Computed values

* amorphous Si3N4 bearing 4.3 NH2 groups and 4.3 NH groups per square nanometer, surface N atom (bonded to H and 2 Si, and to B of the adsorbate; donating an H bond to N; 1.0 Å below the adsorbate-free surface's top heavy atom) beside intact adsorbed BCl3, coverage 0.86 × 10¹⁴ cm⁻²: HSE06 ΔSCF on r2SCAN+rVV10 geometries (remark: its lab check passed, but had no case like this; one small patch, and a learned potential made the glass; the surface is metastable, as it has a lower form) N 1s core-level binding energy (CLBE, from the surface's pre-adsorption vacuum level, aligned to one measured peak) 402.78 eV, ΔBE(N 1s) vs. the substrate peak 1.70 eV
* bare CoSi2(111) slab whose topmost trilayer is Si–Co–Si, N atom (bonded to 3 C, and to Si of the surface) of intact adsorbed NMe3, coverage 0.91 × 10¹⁴ cm⁻²: r2SCAN ΔSCF on r2SCAN+rVV10 geometries (remark: its lab check passed, but had no case like this) binding energy of the N 1s photoemission line (zero at the Fermi level, calibrated using one measured line) 400.59 eV
* α-quartz SiO2(0001) surface at a geminal hydroxyl coverage of 9.7 nm⁻², N atom (in NH; bonded to H, and to O and Si of the surface) of reacted NH (turned into H2NO (with OH from the slab, on Si)), coverage 0.70 × 10¹⁴ cm⁻²: r2SCAN ΔSCF on r2SCAN+rVV10 geometries (remark: its lab check passed, but had no case like this; other products may be lower) N 1s core-level binding energy (CLBE, from the surface's pre-adsorption vacuum level, aligned to one measured peak) 405.74 eV
* clean W(110), N atom (in C6H17N3Si; bonded to 2 C and Si, and to W of the surface; N-C 1.47 to 1.48 Å, N-Si 1.85 Å, N-surface W 2.31 Å) of reacted SiH(NMe2)3 (split into C6H18N3Si (on W) and H (on W)), coverage 0.88 × 10¹⁴ cm⁻²: RPBE ΔSCF on r2SCAN+rVV10 geometries (remark: its lab check passed, but had no case like this; other products may be lower) binding energy of the N 1s photoemission line (zero at the Fermi level, calibrated using one measured line) 399.13 eV
* hydroxylated monoclinic HfO2(-111), with 2.3 terminal OH and 2.3 bridging OH per nm², N atom (in C6H18N3Zr; bonded to 2 C and Zr, and to Hf of the surface; one of 2 alike) of the adsorbed product of the step O-H* + Zr(NMe2)4 → O-Zr(NMe2)3* + HNMe2, coverage 0.76 per nm²: r2SCAN ΔSCF on r2SCAN+rVV10 geometries (remark: its lab check passed, but had no case like this; the product may have lower forms) N 1s core-level binding energy (CLBE, from the surface's pre-adsorption vacuum level, aligned to one measured peak) 403.03 eV
* pristine TiN (100) facet, surface N atom (bonded to 5 Ti, and to Al of the adsorbate; 0.1 Å above the adsorbate-free surface's top heavy atom) beside intact adsorbed AlMe2(OiPr), coverage 0.86 × 10¹⁴ cm⁻²: PBEsol ΔSCF on r2SCAN+rVV10 geometries (remark: its lab check passed, but had no case like this) binding energy of the N 1s photoemission line (zero at the Fermi level, calibrated using one measured line) 397.33 eV, ΔBE(N 1s) vs. the substrate peak -0.10 eV
* bare AlN(10-10), surface N atom (bonded to H and 3 Al; level with the adsorbate-free surface's top heavy atom) beside reacted H2O (split into OH (on Al) and H (on N)), coverage 1.08 per nm²: PBEsol ΔSCF on r2SCAN+rVV10 geometries (remark: its lab check passed, but had no case like this; other products may be lower) N 1s core-level binding energy (CLBE, from the surface's pre-adsorption vacuum level, aligned to one measured peak) 402.42 eV, ΔBE(N 1s) vs. the substrate peak 1.06 eV
* nitrided SiO2 on Si0.75Ge0.25(110) strained to Si, N atom (bonded to 1 H at 1.01 Å and 2 Si at 1.69 to 1.71 Å; 0.3 Å into the amorphous SiO2 from the interface) in a stack: r2SCAN ΔSCF on HSE06 geometries (remark: atoms' shifts narrowly missed their lab check; one small model of the interface) EB(N 1s) vs. Si0.75Ge0.25 VBM, calibrated on one measured line 397.32 eV
* Mo(110) slab with a p(2×1) array of O adatoms in threefold-coordinated hollows (½ monolayer), N atom (bonded to 2 C and Zr, and to 2 Mo of the surface) of intact adsorbed Zr(NMe2)4, coverage 0.89 × 10¹⁴ cm⁻²: PBEsol ΔSCF on r2SCAN+rVV10 geometries (remark: its lab check passed, but had no case like this; partly dissociated, with a bond stretched by over 18%) binding energy of the N 1s photoemission line (zero at the Fermi level, calibrated using one measured line) 398.66 eV
* a-HfO2/a-InGa3Zn2O8 stack, added N atom (bonded to 2 Ga at 1.86 to 1.88 Å, 1 Zn at 2.09 Å and 1 In at 2.16 Å; 6.2 Å into the amorphous InGa3Zn2O8 from the interface) at an O vacancy with added N (charge -1; 6.2 Å into the amorphous InGa3Zn2O8 from the interface) in a stack: r2SCAN ΔSCF on HSE06 geometries (remark: atoms' shifts narrowly missed their lab check; one small model of the interface; includes a wider rearrangement of the stack) N 1s core level to amorphous InGa3Zn2O8 VBM energy separation (calibrated to one measured peak) 395.03 eV
* GaN(10-10) with one NH2 on each surface Ga atom and one H on each surface N atom, surface N atom (bonded to H and Ga, and to Si of the adsorbate; accepting an H bond from N, donating an H bond to N; 0.1 Å above the adsorbate-free surface's top heavy atom) beside the adsorbed product of the step N-H* + SiMe3(NMe2) → N-SiMe3* + HNMe2, coverage 1.01 × 10¹⁴ cm⁻²: r2SCAN ΔSCF on r2SCAN+rVV10 geometries (remark: its lab check passed, but had no case like this; the product may have lower forms) N 1s core-level binding energy (CLBE, from the surface's pre-adsorption vacuum level, aligned to one measured peak) 401.30 eV, ΔBE(N 1s) vs. the substrate peak 0.23 eV, N 1s initial-state shift vs. the substrate line -0.73 eV, final-state term of ΔEB(N 1s) relative to the substrate peak 0.96 eV
* pristine RuAl (110) facet, N atom (in C5H16NSi2; bonded to H and 2 Si, and to Ru of the surface) of reacted SiMe3(NHSiMe3) (split into C5H16NSi2 (on Ru) and CH3 (on Ru)), coverage 1.00 × 10¹⁴ cm⁻²: r2SCAN ΔSCF on r2SCAN+rVV10 geometries (remark: its lab check passed, but had no case like this; other products may be lower) binding energy of the N 1s photoemission line (zero at the Fermi level, calibrated using one measured line) 397.96 eV
* N-incorporated SiO2 on 4H-SiC(11-20), N atom (bonded to 3 Si at 1.73 to 1.88 Å; 1.9 Å from the defect's centre; 0.9 Å into the 4H-SiC from the interface) at a Si dangling bond (backed by two C and one N) (charge -1; 0.4 Å into the 4H-SiC from the interface) in a stack: PBEsol ΔSCF on HSE06 geometries (remark: atoms' shifts narrowly missed their lab check; one small model of the interface) N 1s BE (vs. 4H-SiC VBM, calibrated to one measured line) 395.66 eV
* bare wurtzite ZnO(10-10), N atom (in C4H12HfN2; bonded to 2 C and Hf, and to Zn of the surface; one of 2 alike) of the adsorbed product of the step Hf(NMe2)3* → Hf(NMe2)2* + NMe2* (earlier: Hf(NMe2)4 dissociates at its bond to NMe2), coverage 0.75 per nm²: HSE06 ΔSCF on r2SCAN+rVV10 geometries (remark: its lab check passed, but had no case like this; the product may have lower forms) N 1s core-level binding energy (CLBE, from the surface's pre-adsorption vacuum level, aligned to one measured peak) 403.42 eV
* clean (-111)-oriented monoclinic ZrO2 surface, N atom (bonded to 2 C and Hf, and to Zr of the surface; one of 2 alike) of intact adsorbed Hf(NMe2)4, coverage 0.75 × 10¹⁴ cm⁻²: HSE06 ΔSCF on r2SCAN+rVV10 geometries (remark: its lab check passed, but had no case like this) N 1s core-level binding energy (CLBE, from the surface's pre-adsorption vacuum level, aligned to one measured peak) 402.73 eV
* amorphous InGaZnO4 with 6.9 OH per nm², N atom (in C6H18N3Ti; bonded to 2 C and Ti, and to Ga of the surface) of the adsorbed product of the step O-H* + Ti(NMe2)4 → O-Ti(NMe2)3* + HNMe2, coverage 0.86 per nm²: r2SCAN ΔSCF on r2SCAN+rVV10 geometries (remark: its lab check passed, but had no case like this; one small patch, and a learned potential made the glass; the surface is metastable, as it has a lower form; the product may have lower forms) N 1s core-level binding energy (CLBE, from the surface's pre-adsorption vacuum level, aligned to one measured peak) 403.36 eV
* gaseous tris(dimethylamido)bismuth (Bi(NMe2)3), N atom (bonded to 2 C and Bi; one of 3 alike), isolated gas-phase molecule: RPBE ΔSCF on r2SCAN+rVV10 geometries (remark: its lab check passed, but lacked some of these elements) N 1s BE (vs. E_vac, one-point calibration to experiment) 402.95 eV, shift in N 1s core ionisation energy relative to nitrogen attached to 3 H in NH3 gas -2.57 eV
* Ru(0001), with a quarter layer of O in hcp hollows (2×2), N atom (in C6H18N3Sn; bonded to 2 C and Sn; N-C 1.45 Å, N-Sn 2.06 Å) of reacted Sn(NMe2)4 (split into C6H18N3Sn (on Ru) and C2H6N (on Ru)), coverage 0.99 per nm²: RPBE ΔSCF on r2SCAN+rVV10 geometries (remark: its lab check passed, but had no case like this; other products may be lower) binding energy of the N 1s photoemission line (zero at the Fermi level, calibrated using one measured line) 397.63 eV
* gaseous 1,3-diisopropyltriazene (Htriaz), N atom (bonded to 2 N), isolated gas-phase molecule: HSE06 ΔSCF on r2SCAN+rVV10 geometries N 1s BE (vs. E_vac, one-point calibration to experiment) 406.57 eV, shift in N 1s core ionisation energy relative to nitrogen attached to 3 H in NH3 gas 1.05 eV
* amorphous SiO2 on amorphous InGaZnO4 (model 2), added N atom (bonded to 1 H at 1.01 Å and 2 Si at 1.69 to 1.70 Å; 5.9 Å into the amorphous SiO2 from the interface) at an O vacancy with added NH (charge 0; 6.3 Å into the amorphous SiO2 from the interface) in a stack: HSE06 ΔSCF (remark: atoms' shifts narrowly missed their lab check; one small model of the interface) N 1s core level to amorphous InGaZnO4 VBM energy separation (calibrated to one measured peak) 395.68 eV
* gaseous tetrakis(diethylamido)titanium (Ti(NEt2)4), N atom (bonded to 2 C and Ti; one of 4 alike), isolated molecule: RPBE ΔSCF on r2SCAN+rVV10 geometries N 1s BE (vs. E_vac, one-point calibration to experiment) 402.34 eV, shift in N 1s core ionisation energy relative to nitrogen attached to 3 H in NH3 gas -3.18 eV
* amorphous layers of HfO2 and SiO2 between TiN(001) contacts with 1.7 × 10¹⁴ cm⁻² of additional oxygen, added N atom (bonded to 1 Ti at 1.89 Å and 2 Hf at 1.96 to 2.07 Å; 2.0 Å into the amorphous HfO2 from the electrode's outer plane) at N on O's site (2.0 Å into the amorphous HfO2 from the electrode's outer plane) in a stack: r2SCAN ΔSCF (remark: atoms' shifts narrowly missed their lab check; one small model of the interface) nitrogen 1s photoelectron binding energy Eb below the Fermi level, calibrated to one experimental reference line 395.74 eV, N 1s CLS vs. the average BE in the defect-free electrode interior -1.44 eV
* clean α-Al2O3(0001), N atom (bonded to 3 Si, and to Al of the surface) of intact adsorbed trisilylamine, coverage 0.73 × 10¹⁴ cm⁻²: PBEsol ΔSCF on r2SCAN+rVV10 geometries (remark: its lab check passed, but had no case like this; at best metastable, as a reacted form is lower) N 1s core-level binding energy (CLBE, from the surface's pre-adsorption vacuum level, aligned to one measured peak) 403.25 eV
* gaseous hydrazine (N2H4), N atom (bonded to 2 H and N; one of 2 alike), isolated gas-phase molecule: HSE06 ΔSCF on r2SCAN+rVV10 geometries N 1s BE (vs. E_vac, one-point calibration to experiment) 405.99 eV, shift in N 1s core ionisation energy relative to nitrogen attached to 3 H in NH3 gas 0.47 eV
* bare Si(100) in the p(2×2) buckled-dimer reconstruction, N atom (bonded to 2 C and Si, and to Si of the surface; one of 2 alike) of intact adsorbed SiH2(NMe2)2, coverage 0.85 × 10¹⁴ cm⁻²: r2SCAN ΔSCF on r2SCAN+rVV10 geometries (remark: its lab check passed, but had no case like this; partly dissociated, with a bond stretched by over 18%) N 1s core-level binding energy (CLBE, from the surface's pre-adsorption vacuum level, aligned to one measured peak) 404.38 eV
* clean Ir(111), N atom (bonded to 2 C and Ta, and to Ir of the surface; one of 3 alike) of intact adsorbed Ta(NMe2)5, coverage 0.98 × 10¹⁴ cm⁻²: r2SCAN ΔSCF on r2SCAN+rVV10 geometries (remark: its lab check passed, but had no case like this; partly dissociated, with a bond stretched by over 18%) binding energy of the N 1s photoemission line (zero at the Fermi level, calibrated using one measured line) 398.51 eV
* hydroxylated anatase TiO2(001), with 4.7 terminal OH per nm², N atom (in C4H12N2Ti; bonded to 2 C and Ti, and to Ti of the surface) of the adsorbed product of the step O-H* + O-Ti(NMe2)3* → (O)2Ti(NMe2)2* + HNMe2 (earlier: Ti(NMe2)4 binds at O-H and loses NMe2 as HNMe2), coverage 0.78 per nm²: r2SCAN ΔSCF on r2SCAN+rVV10 geometries (remark: its lab check passed, but had no case like this; the real surface's full reconstruction is left out; the product may have lower forms) N 1s core-level binding energy (CLBE, from the surface's pre-adsorption vacuum level, aligned to one measured peak) 403.66 eV